Simulation summary

Crystal & Space group & Method & Result \\
\hline
Mg2Cu5Zn5 & Pmmm & r²SCAN & plasma energy 6.89 eV; RMS Fermi velocity 8.88 ×10⁵ m/s; product of resistivity and mean free path 9.72 ×10⁻¹⁶ Ω m²; lowest free-carrier plasma energy 6.32 eV; plasma frequency along the direction where it is highest 7.76 eV; ρ0λ along the best axis 8.29 ×10⁻¹⁶ Ω m² \\
Na4US5 & I4/m & r2SCAN shifted to the HSE06 gap & calculated E_onset − Eg 0.11 eV; direct absorption onset at α = 10 μm⁻¹ 2.37 eV; α_dir(589 nm) 0.00 per μm; ideal solar cell efficiency for a 0.5 μm thick absorber with direct absorption only 17.6 % \\